crystal & symmetry & theory & volume per atom [Å³ per atom] \\
\hline
BaCa$_2$Cu$_2$Al$_2$ & R$\bar{3}$m & DFT (PBEsol) & 26.6 \\